Computed values

## BrF5 [I4]
diffusion Monte Carlo on cohesion (with LDA's fixed nodes) results
cohesive energy by diffusion Monte Carlo: 1.71 eV per atom

## Be3AlC2 [P63/mmc]
diffusion Monte Carlo on cohesion (with LDA's fixed nodes) results
cohesive energy by diffusion Monte Carlo: 5.03 eV per atom

## ICl3 [P-1]
diffusion Monte Carlo on cohesion (with LDA's fixed nodes) results
cohesive energy by diffusion Monte Carlo: 1.50 eV per atom

## Y2OS2 [P21/c]
diffusion Monte Carlo on cohesion (with LDA's fixed nodes) results
cohesive energy by diffusion Monte Carlo: 6.43 eV per atom

## BaTeO4 [C2/c]
diffusion Monte Carlo on cohesion (with LDA's fixed nodes) results
cohesive energy by diffusion Monte Carlo: 4.29 eV per atom

## ClF3 [Imm2]
diffusion Monte Carlo on cohesion (with LDA's fixed nodes) results
cohesive energy by diffusion Monte Carlo: 1.42 eV per atom

## Be3As2 [I41/acd]
diffusion Monte Carlo on cohesion (with LDA's fixed nodes) results
cohesive energy by diffusion Monte Carlo: 3.26 eV per atom

## Ca2Y2BeN4 [P4/nmm]
diffusion Monte Carlo on cohesion (with LDA's fixed nodes) results
cohesive energy by diffusion Monte Carlo: 5.36 eV per atom

## ClO2F3 [Pnma]
diffusion Monte Carlo on cohesion (with LDA's fixed nodes) results
cohesive energy by diffusion Monte Carlo: 1.57 eV per atom

## Cs3As2Br9 [P-3m1]
diffusion Monte Carlo on cohesion (with LDA's fixed nodes) results
cohesive energy by diffusion Monte Carlo: 2.68 eV per atom

## NaCaP3O9 [P-1]
diffusion Monte Carlo on cohesion (with LDA's fixed nodes) results
cohesive energy by diffusion Monte Carlo: 5.31 eV per atom

## RbSbO2 [C2/c]
diffusion Monte Carlo on cohesion (with LDA's fixed nodes) results
cohesive energy by diffusion Monte Carlo: 3.92 eV per atom

## CaCN2 [R-3m]
diffusion Monte Carlo on cohesion (with LDA's fixed nodes) results
cohesive energy by diffusion Monte Carlo: 5.73 eV per atom

## SrSnN2 [I-42d]
diffusion Monte Carlo on cohesion (with LDA's fixed nodes) results
cohesive energy by diffusion Monte Carlo: 4.17 eV per atom

## ClO2F [P212121]
diffusion Monte Carlo on cohesion (with LDA's fixed nodes) results
cohesive energy by diffusion Monte Carlo: 1.99 eV per atom

## two-layer pseudowollastonite (CaSiO3)
diffusion Monte Carlo on cohesion (with LDA's fixed nodes) results
cohesive energy by diffusion Monte Carlo: 6.26 eV per atom